DFT results

| Compound | System | Method | Remark | Energy of the transition state relative to the neutral dangling bond alone, H2 in the gas and a hole at the valence edge of 4H-SiC [eV] |
|---|---|---|---|---|
| unsaturated bond on a Si atom bonded to three C atoms, close to the interface of Al2O3 on 4H-SiC(0001) | 0.8 Å into the 4H-SiC from interface 1, the Si face, (0001), of 4H-SiC against Al2O3, total charge +1, reaction: Si-H + H in a bond of the channel → bare Si + H2 | HISS | one path at one site in one model; an end point may not be fully relaxed; more than one step, with one saddle converged; the same calculation in HSE06 missed its lab check | -1.57 |